DFT results

formula  case  functional  remark  d_min(Ru–Ru) [Å]  largest bond length d(Ru–Ru) [Å]  Ru–C(ads) bond length [Å]
bare Ru(0001)  surface Ru atom (bonded to 9 Ru, and to C of the adsorbate; 0.1 Å above the adsorbate-free surface's top heavy atom) beside reacted Mo(C6H6)2 (split into C12H10Mo (on Ru) and 2 × H (on Ru)), coverage 0.99 per nm²  r2SCAN+rVV10  other products may be lower  2.59  2.80  2.50